{"compound": "SrAu3Bi3", "space_group": "P6_3/m", "method": "r2SCAN+rVV10", "field gradient Vzz (Au) [×10²¹ V/m²]": 22.1, "field gradient's asymmetry (Au)": 0.28}
{"compound": "NiSO4·H2O", "space_group": "C2/c", "system": "T/K = 300", "method": "r2SCAN+U", "lattice thermal conductivity (a) [W/(m K)]": 6.8, "lattice thermal conductivity (b) [W/(m K)]": 5.9, "lattice thermal conductivity (c) [W/(m K)]": 5.8}
{"compound": "SrAg2Au3", "space_group": "P6/mmm", "system": "gold-197 Mössbauer spectra", "method": "r2SCAN", "quadrupole splitting (Au) [mm/s]": -2.42, "field gradient Vzz (Au) [×10²¹ V/m²]": -20.8, "field gradient's asymmetry (Au)": 0.78}
{"compound": "ThCr2Si2-type TbIr2Si2", "method": "r2SCAN", "colour CIELAB (C*)": 5}
{"compound": "La2AuP2O", "space_group": "C2/m", "method": "HSE06 + spin-orbit coupling", "undoped Seebeck coefficient (300 K) [μV/K]": -100}
{"compound": "Mn6AlGe", "space_group": "P4/mmm", "method": "r2SCAN", "mean Bader charge (Mn) [e]": -0.01, "mean Bader charge (Al) [e]": 0.84, "mean Bader charge (Ge) [e]": -0.77}
{"compound": "CuAuBi", "space_group": "P-3m1", "system": "gold-197 Mössbauer spectra", "method": "r2SCAN+rVV10", "quadrupole splitting (Au) [mm/s]": -0.94, "field gradient Vzz (Au) [×10²¹ V/m²]": -8.83, "field gradient's asymmetry (Au)": 0.00}
{"compound": "Y3RuAu2", "space_group": "P4/mmm", "method": "r2SCAN", "field gradient Vzz (Au) [×10²¹ V/m²]": -5.11, "field gradient's asymmetry (Au)": 0.00}
{"compound": "CrFeNi", "space_group": "I4mm", "method": "r2SCAN + spin-orbit coupling", "orbital moments (spins along c, Cr) [μB]": -0.015, "orbital moments (spins along c, Fe) [μB]": 0.048, "orbital moments (spins along c, Ni) [μB]": 0.040, "orbital moments (spins along a, Cr) [μB]": -0.010, "orbital moments (spins along a, Fe) [μB]": 0.042}
{"compound": "hexagonal antiperovskite Ba3SbN", "space_group": "P63/mmc", "system": "O on Sb's site", "method": "DD-RSH-CAM", "transition level above valence band (+1/0) [eV]": 0.76, "transition level below conduction band (+1/0) [eV]": 0.73}
{"compound": "Heusler LiAg2In", "space_group": "Fm-3m", "method": "HSE06 + spin-orbit coupling", "undoped Seebeck coefficient with scattering by density of states (300 K) [μV/K]": -1, "undoped Seebeck coefficient with scattering by density of states (600 K) [μV/K]": -2, "undoped Seebeck coefficient with scattering by density of states (900 K) [μV/K]": -3}
{"compound": "Ca2PtCu", "space_group": "P2_1/m", "method": "r2SCAN", "field gradient Vzz (Pt) [×10²¹ V/m²]": 12.9, "field gradient's asymmetry (Pt)": 0.30}